Computed values

PBEsol+D3 gives rhombohedral ordered Sr0.5Ca0.5BiO3 (space group R3) a mean electron effective mass of 0.47 electron masses.
MGGAC gives tetragonal FeGaAl (space group I4mm) (remark: doubtful) a mean electron effective mass of 1.91 electron masses.
DFT (PBEsol) predicts that monoclinic ordered Mg0.125Hg0.125Zn0.75Se0.125S0.125Te0.75 (space group Cm) has a mean electron effective mass of 0.10 electron masses.
vdW-DF-cx gives triclinic K2AuI2Br3 (space group P1) (remark: doubtful) a mean electron effective mass of 0.23 electron masses.
N12 predicts that monoclinic ordered ZnS0.75Te0.125Se0.125 (space group Pm) has a mean electron effective mass of 0.18 electron masses.
v2-sregTM gives tetragonal K2Cu2Si3C (space group I4mm) a mean electron effective mass of 0.44 electron masses.
HSE06+D3 predicts that a sheet of SiSbSe3 (space group R-3) (1 layer) has a mean electron effective mass of 0.17 electron masses.
optB88-vdW predicts that monoclinic Hf2TiSnS8 (space group C2/m) has a mean electron effective mass of 0.54 electron masses.